Computed values

formula & space group & system & functional & remark & result & lab value \\
\hline
HfSi$_2$Ti & No. 11 & (010) face, film thickness 7.4 Å & DFT-LDA & doubtful: it includes the strain energy of another functional's geometry & surface energy per unit area 2.23 J/m^2 & - \\
B$_2$HfTi & No. 11 & neutral O$_{i}$ center, 32-site supercell & DFT (PBE) & - & largest host-atom relaxation distance 0.367 angstrom & - \\
O$_4$SiZn$_2$ & No. 122 & neutral V$_{Zn}$ center, 28-site supercell & r²SCAN+rVV10 & - & total magnetic moment per cell 2 μ_B; largest atomic spin magnetic moment 0.200 μ_B & - \\
CdPd11Au6In6Sn6 & P31m & - & r2SCAN meta-GGA & - & DOS within ~0.4 eV of E$_F$ 0.354 states/eV per atom & - \\
Al$_2$GaIn$_2$Sb$_5$ & No. 44 & (100) face, film thickness 6.8 Å & DFT-LDA & - & conduction band minimum below the vacuum level 4.69 eV & - \\
AlAsGaSb & No. 156 & neutral Ga$_{Al}$ center, 36-site supercell & DFT (PBEsol) & - & calculated HOMO-LUMO gap 0.152 eV & - \\
CaMn$_2$Te$_3$ & No. 164 & neutral V$_{Te}$ center (next to 3 Ca and 3 Mn), 24-atom supercell, elemental reference states & SevenNet-0 (machine-learned potential) & not the ground state & energy of formation 2.62 eV & - \\
CSi$_2$ & No. 44 & - & PET-OMat-S (machine-learned potential) & - & volume per atom 13.1 Å^3/atom & - \\
HfO$_8$Ti$_2$Zr & No. 119 & - & DFT (PBEsol) & doubtful: it includes the strain energy of another functional's geometry & enthalpy of formation -3.22 eV atom⁻¹ & - \\
ClKO$_3$ phase II & - & (11$\bar{2}$0) face, film thickness 14.3 Å & SevenNet-0 (machine-learned potential) & - & surface energy per unit area 0.12 J/m^2 & - \\
GeN$_4$SiSn & No. 11 & (010) face, film thickness 6.2 Å & DFT-LDA & - & surface energy per unit area 2.10 J/m^2 & - \\
GeMg$_4$Si & No. 123 & Bi$_{Mg}$ center, 1 in every 16 substituted & DFT (PBEsol) & doubtful & total magnetic moment per cell 0.001 μ_B; largest atomic spin magnetic moment 0.000 μ_B & - \\
Ba$_2$O$_9$Sn$_3$Sr & No. 164 & - & MACE-MPA-0 (machine-learned potential) & - & volume per atom 14.4 Å^3/atom & - \\
Al$_3$As$_2$GaSb$_2$ & No. 38 & - & DFT (PBEsol) & - & Vickers hardness (empirical model) 5.095 GPa; longitudinal sound velocity v$_l$ (polycrystalline) 4.931 km/s; polycrystalline transverse sound velocity 2.782 km/s; Debye temperature from elastic wave velocities 311.4 K & - \\
hexagonal Li$_3$P & - & (11$\bar{2}$0) face, film thickness 8.5 Å & DFT (PBE) & - & average nearest-neighbor distance 2.443 angstrom; film thickness measured between the outermost atomic centers 6.586 angstrom; minimum nearest-neighbour distance 2.340 angstrom & - \\
α-PbO & P4/nmm & sheet, 3 layers & HSE06@PBE & - & valence band maximum below the vacuum level 4.88 eV & - \\
MgTe$_3$Zn$_2$ & No. 44 & neutral V$_{Mg}$ center, 30-atom supercell, elemental reference states & PBE+D3(BJ) & doubtful: it includes the strain energy of another functional's geometry & energy of formation 3.24 eV & - \\
P & - & Ge substituting for P in a sheet, 1 in 32 & HSE06 hybrid DFT & - & conduction band minimum below the vacuum level 4.97 eV & - \\
fcc Ac & - & - & r2SCAN meta-GGA & - & cell parameter a 5.694 angstrom; crystal density 8.168 g cm⁻³; average nearest-neighbor distance 4.026 angstrom; minimum nearest-neighbour distance 4.026 angstrom & Ac (fcc, Fm-3m): density = 10 g/cm³ (293 K) \\
BiSbSe$_3$ & - & two-dimensional (2D) nanosheet & DFT (PBE) & - & conduction band minimum below the vacuum level 5.10 eV & - \\
BaGaPtZn & No. 160 & (11$\bar{2}$0) face, film thickness 6.6 Å & DFT (PBEsol) & - & average nearest-neighbor distance 2.671 angstrom; film thickness measured between the outermost atomic centers 5.223 angstrom; minimum nearest-neighbour distance 2.506 angstrom & - \\
Ba$_2$S$_3$ & No. 109 & (110) face, film thickness 8.6 Å & PBE+D3(BJ) & - & conduction band minimum below the vacuum level 2.02 eV & - \\
thortveitite (O$_7$Sc$_2$Si$_2$) & No. 12 & neutral Sc$_{Si}$ center, 33-site supercell & HSE06 hybrid DFT & - & calculated max. energy gap near E$_F$ 5.347 eV; calculated HOMO-LUMO gap 0.959 eV; total magnetic moment per cell 1 μ_B; largest atomic spin magnetic moment 0.450 μ_B & - \\
zinc-blende AlP & F-43m & Ge substituting for P, 1 in 16 & DFT (PBE) & - & cell parameter a 5.525 angstrom; mean dopant-site bond length (CN = 4) 2.455 angstrom; relative change in volume per atom 1.055 % & - \\